Computed values

formula & symmetry & system & method & remark & result \\
\hline
potassium lithium gallium fluoride (K$_{2}$LiGaF$_{6}$) & Fm$\bar{3}$m & Si-on-Ga substitution & hybrid DFT (HSE06) & further charges may be stable & charge-state transition level (+1/0) referenced to the VBM 8.26 eV; charge-state transition level (+1/0) under the CBM 0.76 eV \\
β2-Na2ThF6(10-11) & - & top layer half a plane of F, then F and NaF & DFT (r2SCAN) & - & E$_{SS}$ − E$_{V}$ (filled surface states) 0.75 eV; direction-averaged surface stress (tensile positive) 0.0 N/m \\